DFT results

* gaseous BMe2(dmp)⁺, doublet, cation of: (3-dimethylaminopropyl)dimethylborane: ωB97X-D3(BJ) Hirshfeld partial charge on boron 0.17 e, sum of Hirshfeld atomic charges within each CH3 ligand -0.01 e, Hirshfeld charge on the 3-dimethylaminopropyl ligand 0.84 e, B Hirshfeld spin population 0.13, Hirshfeld spin density on each methyl ligand 0.05, Hirshfeld spin population on the 3-dimethylaminopropyl ligand 0.77
* gaseous BH(iPr)2⁺, doublet, cation of: diisopropylborane: ωB97X-D3(BJ) Hirshfeld partial charge on boron 0.26 e, q_Hirshfeld(terminal H on central B) -0.01 e, least positive Hirshfeld charge on one isopropyl ligand 0.37 e, most positive Hirshfeld charge on one isopropyl ligand 0.39 e, B Hirshfeld spin population 0.18, Hirshfeld ρ_s of the terminal H at the central B 0.00